With r²SCAN+D3(BJ), we obtain for C₁₄H₂₂CuN₄ [P1̄] a largest local spin magnetic moment μ_spin of 0.614 Bohr magnetons.
Calculations on HgMgSe₃Zn [P6₃mc] (at 6 GPa) with DFT (PBEsol) yield a mh* (harmonic average over directions) of 0.298 m₀.
With DFT (PBEsol), we obtain for AlPd₂Sn [P2₁/c] a volume of 17.1 A^3/atom.
Calculations on Ir₃Mg₄Pd₃Ta₂ [P4/mmm] with r²SCAN+rVV10 yield a N(E) within ~0.4 eV of EF of 0.507 states/eV per atom.